First-principles data

Crystal; System; Theory; Remark; Average effective coordination number of Al; avg. bond length (Al) [angstrom]; Mean net atomic charge of Al from Bader analysis [e]; Closest Al···Al contact distance [angstrom]; Minimum distance between Al and the oxygen vacancy [angstrom]; Average change in bond vectors far from the dopants [angstrom]
a free-standing (-111) film of 6 cation layers cut from monoclinic (P21/c) ZrO2; 2×1 cell, bare, doped with 2 Al for Zr and 1 O vacancy per 89 Å² cell, dopants in the outermost cation layer; r²SCAN+rVV10; not checked against measurements; 4.8; 1.877; 2.50; 3.56; 2.30; 0.02